DFT results

At the vdW-DF-C09 level, the hafnium tungsten sulfide HfW2S6 [P-31m] shows a volume of 18.2 Å³ per atom.
At the HSE level, Ba2Ti3O8 [C2/m] shows a volume of 14.3 Å³ per atom.